Task: estimate the r²SCAN+rVV10 result for a single Ga adatom on Pt(100) (remark: this method missed its lab check on metal adatoms).
Answer: adsorption energy relative to the free atom (negative = bound) -5.458 eV

Task: estimate the RPBE result for a single Hf adatom on Ir(100) (remark: the same calculation in r2SCAN+rVV10 missed its lab check on metal adatoms).
Answer: adsorption energy relative to the free atom (negative = bound) -8.010 eV

Q: What does r²SCAN+rVV10 give for an individual W adatom on Ru(0001) in the presence of 0.25 ML of coadsorbed N (remark: this method missed its lab check on metal adatoms; the slab's magnetism may be an artefact; the added element's arrangement is assumed)?
A: The adsorption energy relative to the free atom (negative = bound) is -6.152 eV.

Task: estimate the RPBE result for a single W adatom on Mo(110) with Sb in a quarter of its top layer (remark: the same calculation in r2SCAN+rVV10 missed its lab check on metal adatoms; the adatom is metastable, as it's lower once it enters or rearranges the surface; the adatom is partly embedded, or the surface buckles under it; the added element's arrangement is assumed).
Answer: adsorption energy relative to the free atom (negative = bound) -4.993 eV

Task: estimate the RPBE result for a Sb adatom on Nb(110) (remark: not checked against measurements).
Answer: adsorption energy relative to the free atom (negative = bound) -3.870 eV

Q: What does r²SCAN+rVV10 give for a single Y adatom on bare MgO(100) (remark: this method missed its lab check on metal adatoms)?
A: The adsorption energy relative to the free atom (negative = bound) is -1.827 eV.

Q: What does rev-vdW-DF2 give for a single Pd adatom on one-layer WSe2 (remark: the same calculation in r2SCAN+rVV10 missed its lab check on metal adatoms)?
A: The adsorption energy relative to the free atom (negative = bound) is -1.966 eV.